ordered W0.5Mo0.5Te2, Sb substitutional on Mo in a sheet, 1 in 6 by PBE -> substitution energy E_sub 2.46 eV